{"compound": "Sr2FeAl3O8", "space_group": "P21", "system": "(011) slab", "method": "r²SCAN+U", "surface energy [J/m2]": 1.39}
{"compound": "Ac3Pt8Au", "space_group": "R3m", "system": "(0001) surface", "method": "DFT (r2SCAN)", "surface energy [J/m2]": 1.07}